First-principles data

At the HSE06 level, Cu3Ni2AgIn2 [R3m] shows a heat of formation of 0.04 eV atom⁻¹. According to r2SCAN-L, WMn2Ge [P4/mmm] (+0.75% biaxial strain in the (001) plane) has a density of states within about 0.2 eV of the Fermi energy of 0.383 states/eV per atom, an average v$_{F}$ of 3.648 10⁵ m/s, an energy difference ΔE with respect to the unstrained lattice of 1.901 meV/atom and an average in-plane stress (tensile positive) of 3.458 GPa. According to HISS, Fe$_{5}$CoPd$_{2}$Ni$_{2}$ [P4/mmm] ((001) biaxial strain, ε = +2%) has a density of states within about 0.2 eV of the Fermi energy of 0.290 states/eV per atom, a spin polarization near the Fermi level of -34.36 % and a largest single-site spin moment (m$_{max}$) of 3.506 Bohr magnetons. According to HSE06, ordered Mg$_{0.2}$Zn$_{0.8}$S$_{0.2}$Se$_{0.8}$ [R3m] ((10$\bar{1}$0) biaxial strain, ε = +1.5%) has a calculated E$_{gap}$ of 2.43 eV. According to r2SCAN+rVV10, ordered MoOI$_{0.5}$Cl$_{3.5}$ [P1] (at p = 1 GPa) has a largest Cl–ligand distance in the first coordination shell of 2.309 angstrom and a volume strain ε$_{V}$ of -5.469 %. According to r2SCAN, H6InGaN2F6 [Cm] (-1% biaxial strain in the (001) plane) has a largest H–ligand distance in the first coordination shell of 1.027 angstrom and a strain perpendicular to the (001) plane of 0.837 %. According to PBEsol, ordered Sc$_{4.5}$Al$_{1.5}$N [P$\bar{3}$m1] (at p = 12 GPa) (remark: doubtful: the average over energy may be far from the value at the Fermi level itself, and can even change the other way) has a density of states within about 0.4 eV of the Fermi energy of 0.675 states/eV per atom. According to r2SCAN+D3(BJ), HfGeSn$_{2}$Se$_{8}$ [P$\bar{1}$] has a mean atomic volume of 25.6 A^3/atom. According to PBEsol, Ta$_{5}$Fe [Cmmm] (alternating spin-up and spin-down (001) planes) has a magnetic moment per atom of 0.00 Bohr magnetons per atom. At the PBEsol level, HfMn$_{2}$Zn$_{3}$ [P4/mmm] shows a mean atomic volume of 14.4 A^3/atom. At the r2SCAN+D3(BJ) level, PN2Cl5 [P1] shows a heat of formation of -0.58 eV atom⁻¹. According to PBEsol, ordered Hf$_{0.75}$Ti$_{0.25}$RhSi [Cc] has a mean atomic volume of 15.1 A^3/atom.